First-principles data

According to rev-vdW-DF2, an ordered monolayer of the phosphonic acid C10H6F17O3P (R-PO(OH)2 → RPO3H* + H*, R = 1H,1H,2H,2H-perfluorodecyl, H* on a surface anion) on bare anatase TiO2(101) (2.58 molecules per nm², 1 per cell) (remark: not checked against measurements) has a reaction energy per molecule (from the uncoated surface and the gas, negative if favourable) of -2.84 eV and a reaction energy per area (from the uncoated surface and the gas, negative if favourable) of -7.3 eV/nm².
According to r²SCAN with HSE06 band edges, the Ruᵢ defect in o-hafnium(IV) oxide (space group Pca2₁) (remark: a lower state may be missing; less sure for a partly filled d or f shell; the host's gap may be too narrow) has a transition level above valence band (+3/+2) of 1.77 eV, a transition level below conduction band (+3/+2) of 4.32 eV, a transition level above valence band (+2/0) of 3.57 eV, a transition level below conduction band (+2/0) of 2.51 eV, a transition level above valence band (0/-2) of 4.62 eV and a transition level below conduction band (0/-2) of 1.46 eV.